r2SCAN+rVV10 gives the (11-1) surface of C6H6O8N4F4 in P21/c a surface energy γ of 0.2 J/m2.
r2SCAN meta-GGA predicts that Al1 As1 S1 Zn1 in R3m has an E_f of -0.6 eV/atom.